When K3TaSeTe3 in Cmc21 (Cm order with 39% unlike pairs) is calculated with DFT (PBEsol), the formation enthalpy is -0.80 eV per atom.
When HgCuAgSiS<sub>4</sub> in I-4 is calculated with r2SCAN meta-GGA, the formation enthalpy is -0.46 eV per atom.
We ran HSE06 hybrid DFT on Ag<sub>2</sub>Ta<sub>5</sub>W in P-4m2 and found that its formation enthalpy is 0.37 eV per atom.
When BaKP in F-43m is calculated with DFT-LDA, the formation enthalpy is -0.79 eV per atom.
We ran r2SCAN meta-GGA on AgMo in Pm-3m and found that its formation enthalpy is 1.05 eV per atom.
When Al<sub>5</sub>Pt<sub>2</sub>Ti in I4/mmm is calculated with r²SCAN+rVV10, the formation enthalpy is -0.73 eV per atom.
We ran TM on Sc<sub>2</sub>AsSb in R-3m and found that its formation enthalpy is -1.20 eV per atom.
When CuAg in P4/mmm is calculated with BEEF-vdW, the formation enthalpy is 0.10 eV per atom.
When CsMg2Cd2As3 in Pmmm is calculated with PET-MAD-S 1.6+D3(BJ) (machine-learned potential), the formation enthalpy is -0.62 eV per atom.
When UIrGa5 in P4/mmm is calculated with DFT-LDA, the formation enthalpy is -0.41 eV per atom.
We ran r²SCAN+D3(BJ) on C<sub>26</sub>H<sub>26</sub>Br<sub>2</sub>N<sub>2</sub>Te<sub>3</sub> in P-1 and found that its formation enthalpy is 0.01 eV per atom.
When Ga<sub>3</sub>PAs<sub>2</sub> in I-4m2 is calculated with LAK, the formation enthalpy is -0.51 eV per atom.
We ran r2SCAN meta-GGA on MgBAsO5 in P3121 and found that its formation enthalpy is -2.13 eV per atom.
When Sb3Cl14Br in I4/m is calculated with MACE-MPA-0+D3(BJ) (machine-learned potential), the formation enthalpy is -0.82 eV per atom.
When Zr<sub>4</sub>N<sub>5</sub> in I4/m is calculated with PET-OMAD-S (machine-learned potential), the formation enthalpy is -1.75 eV per atom.
We ran r²SCAN+D3(BJ)-ATM on TaSn3SSe7 in P3m1 and found that its formation enthalpy is -0.54 eV per atom.
We ran r²SCAN+rVV10 on CoSCl in C2/m and found that its formation enthalpy is -0.76 eV per atom.
We ran DFT-LDA on Ba2Sc2O5 in C2/m (remark: doubtful: it includes the strain energy of another functional's geometry) and found that its formation enthalpy is -3.42 eV per atom.
We ran DFT-LDA on CoCuP2Sr2 in P-6m2 (remark: doubtful: it includes the strain energy of another functional's geometry) and found that its formation enthalpy is -0.79 eV per atom.
When ZrSi<sub>4</sub>C<sub>5</sub> in P3m1 is calculated with r2SCAN meta-GGA, the formation enthalpy is -0.20 eV per atom.
When Sn<sub>2</sub>CoAg<sub>5</sub> in R3m is calculated with PET-OMat-S (machine-learned potential), the formation enthalpy is 0.11 eV per atom.
We ran RPA@r²SCAN on Ti<sub>2</sub>LaLiO<sub>6</sub> in R3 and found that its formation enthalpy is -3.22 eV per atom.
When CePtNi3Pd in Imma is calculated with DFT (PBEsol), the formation enthalpy is -0.45 eV per atom.
We ran rVV10 on SnW<sub>2</sub>Te<sub>4</sub>Se<sub>2</sub> in P3m1 and found that its formation enthalpy is 0.03 eV per atom.
We ran RPA@r²SCAN on CsCl<sub>3</sub> in R-3m (remark: doubtful: it includes the strain energy of another functional's geometry) and found that its formation enthalpy is -1.14 eV per atom.
We ran MS1 on Nb<sub>2</sub>PtS<sub>6</sub> in C2/m (remark: doubtful: it includes the strain energy of another functional's geometry) and found that its formation enthalpy is -0.72 eV per atom.
When Tl<sub>2</sub>Ti<sub>6</sub>O in Fm-3m is calculated with SevenNet-0 (machine-learned potential), the formation enthalpy is -0.61 eV per atom.
We ran OFR2 on GePb<sub>3</sub> in Pmmn (remark: doubtful: it includes the strain energy of another functional's geometry) and found that its formation enthalpy is 0.24 eV per atom.
When CoLaSi<sub>2</sub> in Cmcm is calculated with SevenNet-l3i5 (machine-learned potential), the formation enthalpy is -0.72 eV per atom.
We ran PET-MAD-S 1.6 (machine-learned potential) on Sn<sub>5</sub>Ag<sub>3</sub> in Pmmm and found that its formation enthalpy is 0.18 eV per atom.
We ran AM05 on In<sub>3</sub>Au<sub>3</sub>Ni<sub>3</sub>Pd in P3m1 (remark: doubtful: it includes the strain energy of another functional's geometry) and found that its formation enthalpy is -0.04 eV per atom.
We ran DFT-LDA on Al<sub>4</sub>AgCo<sub>2</sub>Ir in R-3m and found that its formation enthalpy is -0.52 eV per atom.